First-principles data

r²SCAN+rVV10 predicts that a bilayer of MoSSe (Se-Mo-S from the bottom) on MoSSe (S-Mo-Se from the bottom) midway between AbA BcB and AbA CaC stacking (sites lettered from the bottom, anions in capitals, doped by two symmetric gates, carriers at 300 K, atoms held fixed) (remark: not checked against measurements) has an electronic free energy relative to AbA BcB stacking at a hole density of 3×10¹³ cm⁻² of 13.61 meV per unit cell, an electronic free energy relative to AbA BcB stacking at a hole density of 1×10¹³ cm⁻² of 13.41 meV per unit cell, an electronic free energy relative to AbA BcB stacking at a hole density of 0.3×10¹³ cm⁻² of 13.29 meV per unit cell, an electronic free energy relative to AbA BcB stacking with no carriers of 13.23 meV per unit cell, an electronic free energy measured from the AbA BcB registry at an n-type carrier density of 0.3×10¹³ cm⁻² of 13.23 meV per unit cell and an electronic free energy measured from the AbA BcB registry at an n-type carrier density of 1×10¹³ cm⁻² of 13.23 meV per unit cell.